r2SCAN predicts that orthorhombic MnWCoNi (Fmmm) (remark: doubtful: it includes the strain energy of another functional's geometry) has a formation energy referenced to the Pmmm phases of Mn<sub>2</sub>CoNi and W<sub>2</sub>CoNi of -50.03 meV/atom.